Simulation summary

Calculations on a neutral chlorine vacancy defect in ordered KBr0.5Cl0.5 [P4/mmm] (supercell size: 32 atoms) with PBEsol yield a computed widest gap near the Fermi level of 3.575 eV and a computed gap between filled and empty levels of 0.118 eV.
With PET-MAD-S 1.6 (machine-learned potential), we obtain for the (11-20) surface of In2AlP2As [P3m1] (6.2 Å film) a surface energy of 0.74 J/m².